First-principles data

| crystal | space group | functional | result |
|---|---|---|---|
| filled skutterudite Co₄GaSb₁₂ | - | r2SCAN | Fermi-level DOS including spin-orbit effects 0.37 per eV per atom |
| Sr₂Pt₂Al | C2/c | r2SCAN | Fermi-level DOS including spin-orbit effects 0.22 per eV per atom |
| HfCu₈Au₃ | R3m | r2SCAN | Fermi-level DOS including spin-orbit effects 0.35 per eV per atom |
| PbYb₂S₄ | Pnma | r2SCAN+rVV10 | Fermi-level DOS including spin-orbit effects 1.34 per eV per atom |
| SrAu₄Si | Cmcm | r2SCAN | Fermi-level DOS including spin-orbit effects 0.30 per eV per atom |
| PbMgOsO6 | P312 | r2SCAN | Fermi-level DOS including spin-orbit effects 0.09 per eV per atom |
| FrInTe | Cmcm | r2SCAN+rVV10 | Fermi-level DOS including spin-orbit effects 0.04 per eV per atom |
| NpPS | Cm | r2SCAN | Fermi-level DOS including spin-orbit effects 0.22 per eV per atom |
| Sr₃PtI₃ | P2₁/m | r2SCAN+rVV10 | Fermi-level DOS including spin-orbit effects 0.35 per eV per atom |
| HfZr₂Rh₅ | Pbam | r2SCAN | Fermi-level DOS including spin-orbit effects 0.39 per eV per atom; E_coh (SOC) 6.34 eV atom⁻¹ |
| HfVGa | P4/nmm | r2SCAN | Fermi-level DOS including spin-orbit effects 0.77 per eV per atom |
| NiIr4In5 | P4/mmm | r2SCAN | Fermi-level DOS including spin-orbit effects 0.37 per eV per atom |
| SrIrPtGa2 | P4/nmm | r2SCAN | Fermi-level DOS including spin-orbit effects 0.39 per eV per atom |
| BiCoPtO₆ | P-31c | r2SCAN+U | Fermi-level DOS including spin-orbit effects 0.22 per eV per atom |
| Zr₂CBi | R3m | r2SCAN | Fermi-level DOS including spin-orbit effects 0.43 per eV per atom |
| BaHfAs₂ | P6₃/mmc | r2SCAN+rVV10 | Fermi-level DOS including spin-orbit effects 0.15 per eV per atom |